Computed values

Crystal & Symmetry & Case & Theory & Remark & ²⁹Si isotropic hf coupling (Axx + Ayy + Azz)/3 [MHz] & b(²⁹Si) (A∥ = a + 2b) [MHz] \\
\hline
diamond cubic Si & Fd-3m & interstitial Ti, charge +2, spin 1, about C3v symmetry, nucleus: Si with 4 Si at 2.34 to 2.47 Å and 1 Ti at 2.48 Å, 2.48 Å from the atom with the most spin, mean of 3 alike & DD-PBE0 on HSE06 geometries & the isotropic part lacks core polarization & 6.58 & -0.95 \\